Computed values

At the HSE level, a substitutional nitrogen impurity (N_O) in amorphous In-Ga-Zn-O of composition In:Ga:Zn = 3:2:1 (at an O site originally bonded to Ga at 1.98 Å, Ga at 2.11 Å, In at 2.12 Å, In at 2.19 Å, Fermi level at the conduction band minimum, against ½N2 and ½O2) (remark: a learned potential made the glass; not checked against measurements, and a related check on crystals missed; a single hole may be bound too weakly; one site in one model) shows a formation energy in charge state 0 of 4.84 eV.
According to r2SCAN + transition-state theory with a kT/h prefactor, oxygen vacancy near the a-Al2O3/a-In3GaZn2O8 interface (0.6 Å into the amorphous In3GaZn2O8 from interface 2, total charge 0, reaction: the O vacancy + H2 → 2 H on its cations) (remark: one path at one site in one model; more than one step, with one saddle converged; the products have a lower arrangement; a lower spin state wasn't relaxed; not checked against measurements) has a log10 kr (s⁻¹, ZPE-corrected, T = 125 °C) of 2.2 and a log10 kr (s⁻¹, ZPE-corrected, T = 400 °C) of 6.8.
According to r²SCAN, an O atom (bonded to 1 Ga and 3 Zn; 3.06 Å from the defect) at interstitial H (charge -1; as H on metal; nearest metals Ga at 1.6 Å, Ga at 2.4 Å, Zn at 2.4 Å, Zn at 2.9 Å and In at 3.2 Å) in a-InGaZnO (In:Ga:Zn = 5:1:6) (remark: such values missed their lab check; a learned potential made the glass; usually not the lowest form at this charge) has a ¹⁷O NMR quadrupolar coupling parameter C_Q of -2.30 MHz and an electric-field-gradient (EFG) asymmetry η of 0.62.
According to r2SCAN+rVV10, the etch step (*O)SiF3 + Cl2(g) → *OCl + SiClF3(g) (Cl2 breaking the last Si-O back bond; once the site has reacted with 1 HF) on α-quartz SiO2(0001) with 9.7 geminal silanols per nm² (1.44 nm² cell) (remark: so low a frequency is only rough) has a lower limit for the imaginary reaction-coordinate frequency of the activated complex of 108 1/cm.
At the rev-vdW-DF2 level, the surface reaction CFCOH_ads → CFCO_ads + H_ads on single-crystal Ru(0001) (remark: not checked against measurements) shows a reaction energy with each species adsorbed separately of -0.26 eV.
According to scalar-relativistic LDA, an isolated neutral Lu–Hf atom pair (lowest electronic state found, relative to the separate atoms) (remark: not checked against measurements) has an interatomic potential at 0.9 Å of 423.2 eV and an interatomic potential at 1 Å of 249.7 eV.
According to PBEsol on r2SCAN+rVV10 geometries, N(O) substitutional point defect at the 180° domain wall with (100) wall plane in FE orthorhombic Pca2_1 ZrO2 (with the tetragonal pattern reversed and the polar layers in register, charge -1, defect at (0.25, 0.75, 0.25) of the non-polar parent's cell, 3-fold O site, one defect per 51 Å² of wall) (remark: not checked against measurements; uncorrected for its images' field, which can attract the wall) has an absolute difference in defect energy between the two domains of 0.000 eV.
At the ωB97M-V//ωB97X-D3(BJ) level, the dissociative attachment process e + TaCl4(OAc) → Cl⁻ + TaCl3(OAc) in the gas phase (remark: not checked against measurements) shows a 0 K thermochemical threshold energy of 0.19 eV.
At the RPBE ΔSCF on r2SCAN+rVV10 geometries level, a surface W atom (bonded to 10 W, and to 2 C of the adsorbate; 0.1 Å above the adsorbate-free surface's top heavy atom; one of 2 alike) beside the adsorbed product of the step RuCp2 → Ru(C5H5)* + C5H5* on clean W(110) surface (coverage 0.88 per nm²) (remark: its lab check passed, but had no case like this; the product may have lower forms) shows a BE(W 4f7/2) relative to the Fermi edge with single-line experimental calibration of 31.29 eV and a W 4f7/2 BE shift from the substrate signal of -0.10 eV.
At the scalar-relativistic ωB97M-V level, an isolated neutral Se–Bi atom pair (lowest electronic state found, relative to the separate atoms) (remark: not checked against measurements; lacks spin-orbit coupling, which matters here) shows an interatomic potential at 1.8 Å of 5.679 eV, an interatomic potential at 2 Å of 0.009 eV and an interatomic potential at 2.2 Å of -2.189 eV.
At the PBEsol on r2SCAN+rVV10 geometries level, an isolated slab with 3 metal-atom layers built from bulk P42/nmc Hf0.5Zr0.5O2 in the (110) orientation (indexed on a 3.6 × 3.6 × 5.2 Å cell, Hf and Zr in alternate planes, bare) (remark: not checked against measurements; the film left that phase as it relaxed, and what it became depends on the search) shows a surface excess energy per unit area relative to the parent crystal, averaged over both sides of 1.329 J/m², a ΔE vs. bulk monoclinic (P21/c) of 832.1 meV per cation and a magnitude of the vacuum-level step across the film of 0.01 eV.
At the PBEsol on rescaled r2SCAN geometries level, the Ru-S complex formed by replacing two Cu atoms with one Ru and one S in cubic Cu [Fm-3m] (108-site supercell, 4.48 Å apart, on lattice sites 4.37 Å apart, sharing 2 host neighbours) (remark: the same calculation in r2SCAN missed its lab check on indium's pairs in Cu and Ag) shows a pair binding energy (positive when binding is favorable) of 0.064 eV.